Calculated properties

Crystal & Symmetry & Case & Method & Remark & Result \\
\hline
tantalum trialuminide & #139 & D022 structure, in shear on (110) along [1-10], other stresses relaxed & DFT-r2SCAN & past the first instability in r2SCAN & strain perpendicular to the slip plane at a shear strain of 17.5% -0.4 %; strain perpendicular to the slip plane at a shear strain of 18.8% -0.5 %; strain perpendicular to the slip plane at a shear strain of 21% -0.7 %; strain perpendicular to the slip plane at a shear strain of 24.5% -1.4 % \\
TiO2 & I41/amd & anatase structure, in shear on (001) along [010], other stresses relaxed & DFT-r2SCAN & - & strain perpendicular to the slip plane at a shear strain of 1.4% 0.0 %; strain perpendicular to the slip plane at a shear strain of 3.5% 0.1 %; strain perpendicular to the slip plane at a shear strain of 7% 0.4 %; strain perpendicular to the slip plane at a shear strain of 10.5% 1.2 %; strain perpendicular to the slip plane at a shear strain of 14% 2.6 %; strain perpendicular to the slip plane at a shear strain of 17.5% 4.2 % \\